DFT results

Ga3Pt4La2Si (No. 21), neutral platinum vacancy (VPt) (site 3 of 3), relative to the pure elements, supercell of 30 atoms
functional: HSE06 hybrid DFT
remark: doubtful: it includes the strain energy of another functional's geometry
formation energy: 3.1 eV

Sr4Zn (I4/mmm), neutral O interstitial, 25-atom cell, Zn-rich
functional: DFT (PBEsol)
formation energy: -5.2 eV

InAlP2 (Cm), neutral In vacancy (site 3 of 3), 36-atom cell, from the pure elements
functional: PET-MAD-S 1.6 (machine-learned potential)
formation energy: 3.0 eV

Zr2Mo3Si4 (P21/c), neutral Zr vacancy, 36-atom cell, from the pure elements
functional: r2SCAN meta-GGA
formation energy: 3.0 eV

SnPbLa2O6 (No. 146), neutral lead vacancy (VPb), relative to the pure elements, supercell of 40 atoms
functional: DFT (PBEsol)
formation energy: 2.4 eV

CeC3O6H3 (No. 160), neutral hydrogen vacancy (VH), relative to the pure elements, supercell of 26 atoms
functional: HSE06 hybrid DFT
remark: doubtful: it includes the strain energy of another functional's geometry
formation energy: 2.1 eV

Ge2SnF8, neutral tin on the germanium site (SnGe) in a sheet, relative to the pure elements, supercell of 33 atoms
functional: DFT (PBEsol)
formation energy: -0.7 eV

BaLaO (P4/nmm), neutral O vacancy, 24-atom cell, from the pure elements
functional: DFT (PBEsol)
remark: doubtful: it relaxed to a cell whose proportions differ from the given one's by over 8%
formation energy: 6.1 eV

spinel cadmium indium selenide, neutral cadmium on the indium site (CdIn), relative to the pure elements, supercell of 28 atoms
functional: PET-OMat-S (machine-learned potential)
formation energy: 0.7 eV

Co3SnGe2 (No. 191), neutral cobalt on the tin site (CoSn), relative to the pure elements, supercell of 36 atoms
functional: SOGGA
remark: doubtful: it includes the strain energy of another functional's geometry
formation energy: 2.7 eV

Mo5V3 (No. 229), neutral vanadium vacancy (Vac_V), supercell size: 32 atoms, chemical potential limit: Mo-rich
functional: PET-OMAD-S (machine-learned potential)
formation energy: 3.4 eV

Mg15Sb (No. 187), neutral antimony on the magnesium site (SbMg) (site 2 of 5), supercell size: 48 atoms, chemical potential limit: Sb-rich
functional: r2SCAN+rVV10
remark: doubtful: it includes the strain energy of another functional's geometry
formation energy: -0.4 eV

Pt11Al5 (P2/m), neutral Pt vacancy (site 1 of 7), 32-atom cell, Pt-rich
functional: HSE06 hybrid DFT
remark: doubtful: it includes the strain energy of another functional's geometry
formation energy: 2.0 eV

Sn2PbS3 (No. 2), neutral tin on the lead site (SnPb), relative to the pure elements, supercell of 36 atoms
functional: r2SCAN meta-GGA
formation energy: 0.2 eV

Ta5Zr3C8 (No. 8), neutral zirconium on the tantalum site (ZrTa) (site 3 of 5), relative to the pure elements, supercell of 48 atoms
functional: MACE-MPA-0 (machine-learned potential)
formation energy: -0.4 eV

YRh4Si2 (P42/mnm), neutral Si vacancy, 28-atom cell, from the pure elements
functional: DFT (PBEsol)
formation energy: 3.8 eV